First-principles data

Compound	Space group	System	experimental value	Theory	Result
tetragonal Cu2 Hf1 Y3	P4/mmm, no. 123	-	-	r2SCAN	density 6.961 g/cm³; mean distance to the nearest neighbour 3.047 Å; lattice constant a 3.426 Å; lattice constant c 11.63 Å; mean distance from the Y site to its first shell of neighbours 3.207 Å
CsCaInBr2Cl4	C2	-	-	r2SCAN	density 2.943 g/cm³; mean distance to the nearest neighbour 2.700 Å; lattice constant a 7.099 Å; lattice constant b 11.98 Å; lattice constant c 7.830 Å; β of the conventional cell 93.37 °
hexagonal Ba1 Cu4 Sr1	P6/mmm, no. 191	-	-	r2SCAN	density 5.703 g/cm³; mean distance to the nearest neighbour 2.752 Å; lattice constant a 4.285 Å; lattice constant c 8.775 Å; mean distance from the Cu site to its 3 nearest neighbours 2.474 Å
Pt3S4TeSe	Cm	-	-	r2SCAN+D3(BJ)	density 8.220 g/cm³; mean distance to the nearest neighbour 2.437 Å; lattice constant a 6.316 Å; lattice constant b 10.95 Å; lattice constant c 5.376 Å; β of the conventional cell 91.41 °
ScGa2N3	Imm2	-	-	r2SCAN	density 5.041 g/cm³; mean distance to the nearest neighbour 1.976 Å; lattice constant a 3.271 Å; lattice constant b 9.869 Å; lattice constant c 4.620 Å; mean distance from the Ga site to its 4 nearest neighbours 1.967 Å
Mo4SiGe	I422	-	-	r2SCAN	density 9.030 g/cm³; mean distance to the nearest neighbour 2.555 Å; mean distance from Si to its 10 nearest neighbours 2.567 Å; mean distance from Ge to its 10 nearest neighbours 2.567 Å
tetragonal Mg1 Rh4 Zn3 Zr4	I4mm, no. 107	-	-	r2SCAN	density 8.274 g/cm³; mean distance to the nearest neighbour 2.718 Å; lattice constant a 4.615 Å; lattice constant c 18.79 Å; mean distance from Mg to its 14 nearest neighbours 2.898 Å; mean distance from Zn to its 14 nearest neighbours 2.888 Å
trigonal O2 Ti1	P3221, no. 154	-	O2 Ti1 (rutile, P42/mnm): density = 4.2 g/cm³ (specific gravity)	PBEsol	density 2.244 g/cm³; mean distance to the nearest neighbour 1.808 Å; lattice constant a 5.713 Å; lattice constant c 6.273 Å; mean distance from the Ti site to its 4 nearest neighbours 1.808 Å
orthorhombic Al1 O4 V1	Cmcm, no. 63	-	-	r2SCAN	density 3.652 g/cm³; mean distance to the nearest neighbour 1.735 Å; lattice constant a 5.497 Å; lattice constant b 8.065 Å; lattice constant c 5.822 Å; mean distance from the Al site to its 6 nearest neighbours 1.916 Å
cubic Ca4 F5 H3	P-43m, no. 215	-	-	r2SCAN	density 2.664 g/cm³; mean distance to the nearest neighbour 2.355 Å; lattice constant a 5.440 Å; mean distance from F to its 4 nearest neighbours 2.355 Å; mean distance from H to its 4 nearest neighbours 2.356 Å
monoclinic N1 Sb1 Te1	P21/c, no. 14	-	-	rVV10	density 4.224 g/cm³; mean distance to the nearest neighbour 2.241 Å; lattice constant a 8.758 Å; lattice constant b 4.809 Å; lattice constant c 9.933 Å; β of the conventional cell 98.16 °
tetragonal Cu4 Mo1	I4/m, no. 87	-	-	r2SCAN	density 9.382 g/cm³; mean distance to the nearest neighbour 2.488 Å; lattice constant a 5.653 Å; lattice constant c 3.879 Å; mean distance from the Cu site to its 12 nearest neighbours 2.599 Å
rhombohedral Ca1 O6 W1 Zn2	R3, no. 146	-	-	r2SCAN	density 6.301 g/cm³; mean distance to the nearest neighbour 1.930 Å; lattice constant a 5.374 Å; lattice constant c 14.25 Å; mean distance from the W site to its 6 nearest neighbours 1.936 Å
Nb2CN	I41/amd	-	-	r2SCAN	density 7.973 g/cm³; mean distance to the nearest neighbour 2.177 Å; lattice constant a 4.446 Å; lattice constant c 8.927 Å; mean distance from the Nb site to its 6 nearest neighbours 2.227 Å
AgBTeSe	I212121	-	-	HSE06	density 6.285 g/cm³; mean distance to the nearest neighbour 2.294 Å; lattice constant a 5.758 Å; lattice constant b 6.194 Å; lattice constant c 9.638 Å; mean distance from Se to its 2 nearest neighbours 2.075 Å
half-Heusler HfPtGe	-	uniaxial strain ε = +2.4% along [001]	-	r2SCAN	density 12.74 g/cm³; mean distance to the nearest neighbour 2.664 Å; shortest distance from Pt to its first shell of neighbours 2.664 Å; longest distance from Pt to its first shell of neighbours 2.664 Å; mean transverse strain -0.863 %
rhombohedral Br6 K1 Sr2 Tl1	R3, no. 146	-	-	HSE06	density 3.760 g/cm³; mean distance to the nearest neighbour 3.100 Å; lattice constant a 8.118 Å; lattice constant c 20.85 Å; mean distance from the Sr site to its 6 nearest neighbours 3.059 Å
Cu2FeGeSe4	I-42m	-	density = 5.47 g/cm³ (tetragonal, calculated from X-ray cell), a = 5.591 Å (tetragonal)	r2SCAN	density 5.483 g/cm³; mean distance to the nearest neighbour 2.404 Å; lattice constant a 5.607 Å; lattice constant c 11.01 Å; mean distance from the Fe site to its 4 nearest neighbours 2.443 Å
tetragonal Au2 Y3 Zn1	P4/mmm, no. 123	-	-	PBEsol	density 9.069 g/cm³; mean distance to the nearest neighbour 3.054 Å; lattice constant a 3.541 Å; lattice constant c 10.60 Å; mean distance from the Zn site to its 8 nearest neighbours 3.052 Å
orthorhombic In5 Mg2 Zr1	C222, no. 21	-	-	r2SCAN	density 6.343 g/cm³; mean distance to the nearest neighbour 3.021 Å; lattice constant a 6.181 Å; lattice constant b 9.739 Å; lattice constant c 6.210 Å; mean distance from Zr to its 12 nearest neighbours 3.199 Å
tetragonal B1 Cu1 Hg1 Te4 Zn1	I-4, no. 82	-	-	r2SCAN	density 6.726 g/cm³; mean distance to the nearest neighbour 2.445 Å; lattice constant a 6.069 Å; lattice constant c 11.41 Å; mean distance from the Te site to its first shell of neighbours 2.299 Å
Rb2AcYTe3S	Pm	-	-	r2SCAN	density 4.875 g/cm³; mean distance to the nearest neighbour 3.158 Å; lattice constant a 7.964 Å; lattice constant b 4.575 Å; lattice constant c 8.777 Å; β of the conventional cell 106.2 °
rhombohedral I4 Mg1 Ta1	R-3m, no. 166	-	-	r2SCAN+D3(BJ)	density 6.308 g/cm³; mean distance to the nearest neighbour 2.857 Å; lattice constant a 3.932 Å; lattice constant c 42.06 Å; mean distance from the Ta site to its 6 nearest neighbours 2.853 Å
PdIn	P6/mmm	-	-	r2SCAN	density 9.044 g/cm³; mean distance to the nearest neighbour 2.769 Å; lattice constant a 5.607 Å; lattice constant c 4.476 Å; mean distance from the Pd site to its 10 nearest neighbours 2.787 Å